First-principles data

With HSE06 on r2SCAN geometries, we obtain for Zn2SnO4 (P4122) with Sb on 6.25% of the Zn sites (1.5×10²¹ cm⁻³) (periodic array of neutral dopants, site beside 4 O, at the undoped r2SCAN lattice, site symmetry 2, no spin-orbit coupling) (remark: not checked against measurements) a Fermi level above the conduction band edge (undoped host with as many electrons in jellium) of 1.439 eV.
With r2SCAN ΔSCF on r2SCAN+rVV10 geometries, we obtain for a surface Pd atom (bonded to 9 Pd, and to N of the adsorbate; 0.3 Å above the adsorbate-free surface's top heavy atom; one of 3 alike) beside intact adsorbed HfCp(NMe2)3 on clean Pd(111) surface (at a coverage of 0.95/nm²) (remark: its lab check passed, but had no case like this) a core-level Pd 3d5/2 binding energy (from the Fermi level, calibrated to one measured line) of 335.44 eV, a core-level Pd 3d5/2 binding-energy shift (relative to the substrate's own line) of 0.35 eV, an initial-state part of the Pd 3d5/2 shift (relative to the substrate's own line) of 0.31 eV and a final-state (screening) part of the Pd 3d5/2 shift (relative to the substrate's own line) of 0.04 eV.